Simulation summary

[r2SCAN+rVV10//rev-vdW-DF2] reaction Ir(EtCp)(cod)* + O* → Ir(cyclo[CCH2CH2CHCHCH2CH2CH])(EtCp)* + OH* on Ir(211) precovered with 7.7 O per nm², 1.82 nm² cell, cod: 1,5-cyclooctadiene (remark: the same calculation in rev-vdW-DF2 missed its lab check on clean surfaces' barriers): activation energy relative to the separately adsorbed reactants = 1.47 eV